Simulation summary

rev-vdW-DF2 predicts that the (1 0 1) surface plane of MgTaN₂ (I4₁/amd) (7.7 Å film) has a density of states within about 0.2 eV of the Fermi energy of 0.202 states/eV per atom.

DFT (PBEsol) gives the (0 1 0) surface plane of In₃Al₂P₃Sb₂ (Cm) (8.4 Å film) a specific surface energy of 0.59 J/m².

r2SCAN+SOC predicts that tin at the silicon position (site 1 of 2) in Hf₂NiSi₃ (Fmmm) (1 in 18) has a density of states within about 0.4 eV of the Fermi energy of 0.250 states/eV per atom.

r2SCAN meta-GGA gives nitrogen at the carbon position (site 6 of 8) in Si₃C₄ (Imm2) (12.5% N) a density of states within about 0.4 eV of the Fermi energy of 0.045 states/eV per atom.